Simulation summary

Crystal; Method; Barrier height for holes going from GaSb to HfO2 [eV]; Barrier height for electrons going from HfO2 to GaSb [eV]
F-43m GaSb(110) on Pca21 HfO2(110); r2SCAN+rVV10 with HSE06 band edges; 4.57; -0.86